Simulation summary

We ran a study of an altermagnet's splitting in HSE06 (with r2SCAN's k-mesh correction) on KCoO2 (I-42d) (remark: from a coarse k-mesh) and found that its HSE06 mean altermagnetic band splitting is 0.013 eV.
When Zr5AlSn3 (P63/mcm) is calculated with PBE, the enthalpy of formation is -0.60 eV/atom.